Task: estimate the r²SCAN result for BiCa₂O₆Sb (R3, #146).
Answer: energy separation ΔE to the next valence band 1.13 eV

Task: estimate the r2SCAN+U result for FeO₆TiTl₂ (R3, #146).
Answer: average QTAIM atomic volume of Tl 16.8 Å³, average QTAIM atomic volume of Fe 7.7 Å³, average QTAIM atomic volume of Ti 7.0 Å³ and average QTAIM atomic volume of O 11.9 Å³

Q: What does r²SCAN give for FeCoAlSi (Pmmm)?
A: The R at λ = 450 nm is 40 %, the R at λ = 550 nm is 45 %, the R at λ = 633 nm is 47 % and the R at λ = 650 nm is 47 %.

Task: estimate the r2SCAN+rVV10 result for C16H20Fe4MoN4O20 (I-42m).
Answer: number of 4d electrons per molybdenum atom in filled states 3.5, VBM-referenced center of mass of the occupied Mo 4d partial DOS -6.49 eV, number of 2p electrons per carbon atom in filled states 2.2, VBM-referenced center of mass of the occupied C 2p partial DOS -7.46 eV, number of 2p electrons per oxygen atom in filled states 4.7 and VBM-referenced center of mass of the occupied O 2p partial DOS -5.49 eV

Q: What does r²SCAN give for Ca5Pd2In (I4/mcm)?
A: The plasma frequency ω_p is 2.04 eV, the RMS Fermi velocity is 4.17 ×10⁵ m/s, the product of resistivity and mean free path is 52.2 ×10⁻¹⁶ Ω m², the lowest free-carrier plasma energy is 1.99 eV, the ħω_p (max) is 2.07 eV and the ρλ along the most favorable axis is 50.5 ×10⁻¹⁶ Ω m².

Task: estimate the r2SCAN+U+rVV10 result for Fe2TcBr8 (C2/m).
Answer: average QTAIM atomic volume of Fe 14.1 Å³, average QTAIM atomic volume of Tc 13.9 Å³ and average QTAIM atomic volume of Br 35.1 Å³

Task: estimate the r²SCAN result for La₂RhY (Pnma, #62).
Answer: total magnetic moment per atom 0.1 μB per atom

Task: estimate the HSE result for trirutile-type Li2MoF6 (P42/mnm).
Answer: calculated minimum direct band gap 2.29 eV

Task: estimate the r²SCAN result for YHf3Fe8 (R3m).
Answer: J_s 0.94 T and spin polarization of the density of states at the Fermi level 5 %

Task: estimate the r2SCAN+U+rVV10 result for Cl₆CoSc (C2, #5).
Answer: total magnetic moment per atom 0.0 μB per atom

Task: estimate the HSE result for CaNi3Sn2 (P63/mmc).
Answer: calculated bandgap energy 0.0 eV

Task: estimate the r²SCAN result for Au₂YZn (R-3m, #166).
Answer: plasma frequency ω_p 6.73 eV, RMS Fermi velocity 8.46 ×10⁵ m/s, product of resistivity and mean free path 9.87 ×10⁻¹⁶ Ω m², lowest free-carrier plasma energy 5.46 eV, ħω_p (max) 7.28 eV and ρλ along the most favorable axis 8.75 ×10⁻¹⁶ Ω m²